{"compound": "CuRh₃ (112̄0)", "space_group": "R3̄m", "system": "5.3 Å thin film", "method": "LDA", "E_vac − EF [eV]": 4.9}
{"compound": "Ga₂MoTi₃ (0 1 0)", "space_group": "Cmmm", "system": "12.9 Å thin film", "method": "GGA-PBEsol", "E_vac − EF [eV]": 4.4}
{"compound": "Au₂PdSn₄ (0 1 0)", "space_group": "C2/m", "system": "10.4 Å thin film", "method": "r²SCAN", "E_vac − EF [eV]": 4.5}
{"compound": "SrAu4ZnIn", "system": "(100) film, about 7 Å thick", "method": "r²SCAN", "E_vac − EF [eV]": 4.3}
{"compound": "Al₃Ca₂Ir₂ (0 0 1)", "space_group": "C2/m", "system": "12.8 Å thin film", "method": "r²SCAN", "E_vac − EF [eV]": 3.7}
{"compound": "TiNi2Si3", "space_group": "I4/mmm", "system": "(101) surface, 11.0 Å film", "method": "GGA-PBEsol", "E_vac − EF [eV]": 4.5}
{"compound": "CaCoSb₂ (1 0 1)", "space_group": "P4/nmm", "system": "7.8 Å thin film", "method": "GGA-PBEsol", "E_vac − EF [eV]": 4.2}
{"compound": "BaScSi (1 0 0)", "space_group": "P4/nmm", "system": "9.5 Å thin film", "method": "MGGAC", "E_vac − EF [eV]": 3.0}
{"compound": "Mg₄Sr (1 1 0)", "space_group": "I4/m", "system": "10.2 Å thin film", "method": "HSE06", "E_vac − EF [eV]": 3.7}
{"compound": "SSe₉Sn₃Ti₂", "space_group": "Cm", "system": "two-dimensional crystal, 1 monolayer", "method": "HSE03", "remark": "doubtful", "E_vac − EF [eV]": 6.0}
{"compound": "YbZnSn", "space_group": "P63mc", "system": "(10-10) surface, 11.9 Å film", "method": "r²SCAN", "E_vac − EF [eV]": 4.5}
{"compound": "Ag₃Au₂ (101̄1)", "space_group": "R3̄m", "system": "9.9 Å thin film", "method": "r2SCAN+SOC", "E_vac − EF [eV]": 4.6}
{"compound": "Al₅CoRh₄ (1 1 0)", "space_group": "P4/mmm", "system": "8.3 Å thin film", "method": "r²SCAN", "E_vac − EF [eV]": 4.9}
{"compound": "Pd3Bi", "space_group": "Pmma", "system": "(100) surface, 16.4 Å film", "method": "GGA-PBEsol", "E_vac − EF [eV]": 4.6}
{"compound": "BiGe₂HfO₈ (1 0 0)", "space_group": "I4̄m2", "system": "3.4 Å thin film", "method": "r2SCAN+D3(BJ)", "remark": "doubtful", "E_vac − EF [eV]": 7.2}
{"compound": "Ni3Sn-type AlLa₃ (0001)", "space_group": "P6₃/mmc", "system": "5.4 Å thin film", "method": "HSE06", "E_vac − EF [eV]": 3.1}
{"compound": "Ag₃Co₂Cu (112̄0)", "space_group": "P3m1", "system": "5.4 Å thin film", "method": "HSE06", "E_vac − EF [eV]": 4.1}
{"compound": "manganese disulfide (MnS₂)", "space_group": "P3̄m1", "system": "two-dimensional crystal, 2-layer-thick film", "method": "LDA", "E_vac − EF [eV]": 5.9}
{"compound": "BMnSi (0 1 0)", "space_group": "P2₁/m", "system": "5.7 Å thin film", "method": "mBEEF", "remark": "doubtful", "E_vac − EF [eV]": 4.8}
{"compound": "Mo₅TaW₄ (1 0 1)", "space_group": "P4/mmm", "system": "12.4 Å thin film", "method": "GGA-PBEsol", "E_vac − EF [eV]": 4.1}
{"compound": "SrAg2In5", "system": "(010) film, about 12 Å thick (on the ordered crystal's own axes), with Pb for the outermost In", "method": "GGA-PBEsol", "E_vac − EF [eV]": 3.7}
{"compound": "AuCuMgY (1 1 0)", "space_group": "F4̄3m", "system": "7.1 Å thin film", "method": "r2SCAN+D3(BJ)", "E_vac − EF [eV]": 3.3}
{"compound": "In₃Mg₂Pd₂ (1 0 0)", "space_group": "C2/m", "system": "9.1 Å thin film", "method": "optB88-vdW", "E_vac − EF [eV]": 3.8}
{"compound": "Ga₄Mg₂Y (0 0 1)", "space_group": "C2/c", "system": "8.6 Å thin film", "method": "HSE06", "E_vac − EF [eV]": 3.9}
{"compound": "NbGeAs", "space_group": "P4/nmm", "system": "(100) surface, 5.3 Å film", "method": "HSE06", "E_vac − EF [eV]": 4.6}
{"compound": "TaNb2Ge2", "space_group": "P4/mbm", "system": "(100) surface, 10.2 Å film", "method": "BEEF-vdW", "E_vac − EF [eV]": 4.5}
{"compound": "ordered InP₀.₆Sb₀.₄ (1 0 0)", "space_group": "C2", "system": "4.8 Å thin film", "method": "LDA", "E_vac − EF [eV]": 4.2}
{"compound": "FePd₆Zn₅ (1 0 0)", "space_group": "C2/m", "system": "19.6 Å thin film", "method": "r2SCAN+rVV10", "E_vac − EF [eV]": 4.8}
{"compound": "Y2IrIn", "space_group": "P4/mmm", "system": "(110) surface, 4.9 Å film", "method": "r²SCAN", "E_vac − EF [eV]": 3.3}
{"compound": "AlPt₂Ti", "system": "(110)-oriented film, approximately 8 Å thick", "method": "HSE06", "E_vac − EF [eV]": 4.6}
{"compound": "MgSc2Br6", "space_group": "C2/m", "system": "sheet, 2 layers", "method": "HSE06+D3(BJ)", "E_vac − EF [eV]": 3.5}
{"compound": "Hf₅Mn₄Ru (1 1 0)", "space_group": "P4/mmm", "system": "6.7 Å thin film", "method": "HSE06", "E_vac − EF [eV]": 4.2}